DFT results

Calculations on monoclinic Al₂InMnS₈Zn₂ (C2/m, No. 12) with OFR2 yield a magnetization M of 0.29 μB/atom.
Calculations on a cubic Hf₂MoPd(1 1 0) slab (Fm3̄m, No. 225) (6.9 Å film) with DFT (PBEsol) yield a work function φ of 4.38 eV.
Calculations on a tetragonal ordered FeGe₀.₅Si₀.₅(1 1 0) slab (P4/mmm, No. 123) (5.9 Å film) with DFT (PBEsol) yield a work function φ of 4.83 eV.
With r²SCAN+SOC, we obtain for the point defect Ge_In (site 1 of 3) in tetragonal AlIn₆Sb₇ (I4̄m2, No. 119) (1 in 12) (remark: doubtful: it includes the strain energy of another functional's geometry) a ΔE_sub of 1.30 eV.
Calculations on the point defect Pb_Sn in a sheet of Hf₂Se₆Sn (1 in 4) with DFT (LDA) (remark: doubtful: it includes the strain energy of another functional's geometry) yield a ΔE_sub of 0.93 eV.
With DFT (PBEsol), we obtain for the neutral point defect Sn_Au in rhombohedral AuPd₂Sn₄ (R3̄m, No. 166) (28-atom cell) a density of states within about 0.4 eV of the Fermi energy of 0.351 states/eV per atom.
Calculations on a freestanding sheet of trigonal I₂Mg₂Se (P3̄m1, No. 164) (2 layers) with optB86b-vdW yield an ionisation energy of 6.24 eV.
Calculations on Ba2SrSi3O9 (R-3m) with hybrid DFT (HSE06) yield a mass density of 5.731 g/cm3, an average nearest-neighbor distance of 1.992 angstrom, a lattice constant a of 5.465 angstrom, a c-axis length of 19.85 angstrom, an average distance between Ba and its 12 nearest neighbours of 2.780 angstrom and an average distance between Sr and its 12 nearest neighbours of 2.764 angstrom.
Calculations on a tetragonal SnV₂(1 1 0) slab (I4/mmm, No. 139) (11.4 Å film) with hybrid DFT (HSE06) (remark: doubtful: it includes the strain energy of another functional's geometry) yield a γ_surf of 1.58 J/m².
Calculations on the point defect Pd_Ir in tetragonal InIr₂Sc (P4/mmm, No. 123) (1 in 16) with SOGGA11 (remark: doubtful: it includes the strain energy of another functional's geometry) yield a ΔE_sub of -0.41 eV.
With hybrid DFT (HSE06), we obtain for SnGe6SeS4Te2 (Imm2) a calculated band gap of 0.18 eV.
With hybrid DFT (HSE06), we obtain for hexagonal AuBaO₂ (P6₃/mmc, No. 194) (remark: doubtful: it includes the strain energy of another functional's geometry) a formation enthalpy of -1.21 eV atom⁻¹.